DFT results

baddeleyite-type HfO2, Ir_Hf, total magnetic moment 0 μB for q = +1 and 1 μB for q = 0 | r2SCAN (remark: the spin is unsure; a lower electronic state was found; such barriers missed their lab check, and real ones can be far lower) | Marcus capture barrier (electron capture at charge +1): 1.05 eV